DFT results

SrCaZn2Cl8 (I-4); r2SCAN+D3(BJ)-ATM; volume 24 Å³/atom